First-principles data

1. hexagonal intermetallic Pd5AuIn3 (P63/mcm), Cu on the Pd site (14-fold site), 1 out of 20: DFT (PBEsol) ΔE_sub 0.8 eV
2. tetragonal SnSiGe2 (P-4m2), Ga on the Si site (site 2 of 2), 1 out of 6: PET-OMAD-S (machine-learned potential) ΔE_sub -0.1 eV